SnSi2O6 (C2, no. 5); GW (G0W0@PBEsol); calculated band gap Eg: 6.00 eV
NiPtSi (F-43m, no. 216), at 10 GPa; DFT (PBE) (remark: without LO-TO splitting); highest optical phonon frequency at Γ: 293 cm-1
GeSb2S4 (I-4m2, no. 119); PET-MAD-S 1.6 (machine-learned potential); volume: 23.2 Å³/atom
ordered CuGa0.5Al0.5O2 (P-3m1, no. 164), +1% uniaxial strain along [11-20]; DFT (PBEsol); εs: 10.0
CuLiCl2 (R-3m, no. 166); SevenNet-0 (machine-learned potential) (remark: without LO-TO splitting); highest optical phonon frequency at Γ: 283 cm-1
alpha-Ti (P6_3/mmc, no. 194), +1.6% biaxial strain in the (0001) plane; r2SCAN meta-GGA; DOS within ~0.2 eV of EF: 0.843 states/eV per atom; average vF: 3.370 10⁵ m/s
delta-SnAu, +3% biaxial strain in the (10-10) plane; DFT (PBE); DOS within ~0.2 eV of EF: 0.346 states/eV per atom; average vF: 10.95 10⁵ m/s
ScSbSe2Te, 2D sheet, +2% biaxial strain in its plane; WC; calculated band gap Eg: 1.12 eV